| Compound | Symmetry | System | Method | Remark | Result |
|---|---|---|---|---|---|
| Ca₈PdAu₅ | I-4, No. 82 | neutral Ca self-interstitial, 28-atom cell | r2SCAN+rVV10 | - | D(E) averaged from about 0.4 eV below to about 0.4 eV above E_F 0.539 states/eV per atom |
| ZrCo₄P₂ | P4₂/mnm, No. 136 | - | DFT (LDA) | - | D(E) averaged from about 0.4 eV below to about 0.4 eV above E_F 1.089 states/eV per atom; highest spin moment of any atom 0.001 Bohr magnetons |
| Y₂Pd₉Te | P4/mmm, No. 123 | - | DFT-PBEsol | - | D(E) averaged from about 0.4 eV below to about 0.4 eV above E_F 0.537 states/eV per atom |
| ZrV₃C₄ | R-3m, No. 166 | O on the C site (next to 6 V), 1 in 16 | DFT-PBEsol | - | D(E) averaged from about 0.4 eV below to about 0.4 eV above E_F 0.428 states/eV per atom |
| In5As2Sb3 | C2/m | neutral In vacancy (next to 3 As and 3 Sb), 30-atom cell | DFT-PBEsol | - | D(E) averaged from about 0.4 eV below to about 0.4 eV above E_F 0.465 states/eV per atom |
| Hf₃C₂Si | P6₃/mmc, No. 194 | - | DFT-HSE06 | - | D(E) averaged from about 0.4 eV below to about 0.4 eV above E_F 0.233 states/eV per atom; polycrystalline shear modulus in the Voigt-Reuss-Hill approximation 139.3 GPa; isotropic Young's modulus in the Voigt–Reuss–Hill (VRH) scheme 336.0 GPa; elastic modulus C11 365.8 GPa; elastic modulus C12 98.43 GPa; elastic modulus C13 107.7 GPa |
| TiMo3Se7Te | P1 | - | vdW-DF-cx | - | D(E) averaged from about 0.4 eV below to about 0.4 eV above E_F 0.401 states/eV per atom |
| Sc₂PAs | R-3m, No. 166 | neutral P vacancy, 28-atom cell | TM | - | D(E) averaged from about 0.4 eV below to about 0.4 eV above E_F 0.245 states/eV per atom |
| TaSn₂S₂Se₄ | P3m1, No. 156 | N on the S site (next to 3 Ta), 1 in 8 | r2SCAN+rVV10 | - | D(E) averaged from about 0.4 eV below to about 0.4 eV above E_F 0.241 states/eV per atom |
| Au₆Cu₅ | Immm, No. 71 | - | OFR2 | - | D(E) averaged from about 0.4 eV below to about 0.4 eV above E_F 0.290 states/eV per atom |
| Sn₄Ge₂PbSi | Cm, No. 8 | - | DFT-r2SCAN | - | D(E) averaged from about 0.4 eV below to about 0.4 eV above E_F 0.079 states/eV per atom; enthalpy of mixing ΔH_mix from the R-3m end members Sn₂GeSi and Sn₂GePb -3.561 meV per atom |
| La3SnO2 | I4/mmm | neutral C interstitial, 30-atom cell | DFT-r2SCAN | - | D(E) averaged from about 0.4 eV below to about 0.4 eV above E_F 0.309 states/eV per atom |
| Nb₂MoVS₈ | P-6m2, No. 187 | - | vdW-DF-cx | - | D(E) averaged from about 0.4 eV below to about 0.4 eV above E_F 0.511 states/eV per atom; spin polarisation in the vicinity of the Fermi level -3.85 %; highest spin moment of any atom 0.740 Bohr magnetons |
| Sr₂Mg₂GaSn | P2₁/m, No. 11 | - | DFT-PBEsol | - | D(E) averaged from about 0.4 eV below to about 0.4 eV above E_F 0.453 states/eV per atom |
| NbMoSi | P-62m, No. 189 | Mn on the Mo site, 11.1% Mn | AM05 | - | D(E) averaged from about 0.4 eV below to about 0.4 eV above E_F 0.432 states/eV per atom |
| SrZn₃Ga₂ | P6/mmm, No. 191 | neutral Ga vacancy, 36-atom cell | HISS | - | D(E) averaged from about 0.4 eV below to about 0.4 eV above E_F 0.259 states/eV per atom |
| Y4GeSnSe2 | I-4m2 | neutral Se-on-Ge antisite, 32-atom cell | DFT-r2SCAN | - | D(E) averaged from about 0.4 eV below to about 0.4 eV above E_F 0.191 states/eV per atom |
| Pd₆SiSb₂ | P31m, No. 157 | - | DFT-PBEsol | - | D(E) averaged from about 0.4 eV below to about 0.4 eV above E_F 0.334 states/eV per atom |
| W3Mo13 | Amm2 | neutral Mo vacancy (site 3 of 7), 32-atom cell | DFT (LDA) | doubtful | D(E) averaged from about 0.4 eV below to about 0.4 eV above E_F 0.607 states/eV per atom |
| D03 Fe₃Ge | - | Re on the Fe site (next to 4 Fe and 4 Ge), 1 in 24 | r2SCAN+rVV10 | - | D(E) averaged from about 0.4 eV below to about 0.4 eV above E_F 0.765 states/eV per atom; spin polarisation in the vicinity of the Fermi level -43.19 %; total spin moment m_s of the cell 54.66 Bohr magnetons; highest spin moment of any atom 2.768 Bohr magnetons |
| Mg₁₄YSc | P4/mmm, No. 123 | In on the Mg site (next to 8 Mg), 3.57% In | DFT-HSE06 | - | D(E) averaged from about 0.4 eV below to about 0.4 eV above E_F 0.442 states/eV per atom |
| Y3Rh2AgIn3 | P-62m | Pb substituting for In, 16.7% Pb | DFT-r2SCAN | - | D(E) averaged from about 0.4 eV below to about 0.4 eV above E_F 0.537 states/eV per atom |
| Ta₂AgAl₃ | P6₃/mmc, No. 194 | neutral Ag vacancy, 36-atom cell | r2SCAN+SOC | - | D(E) averaged from about 0.4 eV below to about 0.4 eV above E_F 0.265 states/eV per atom |
| V₅W₂Cr | I4/mmm, No. 139 | Cu on the Cr site, 1 in 4 | DFT-HSE06 | - | D(E) averaged from about 0.4 eV below to about 0.4 eV above E_F 0.777 states/eV per atom |